TaIr [Pmma] / v2-sregTM / density of states within about 0.4 eV of the Fermi level: 0.762 states/eV per atom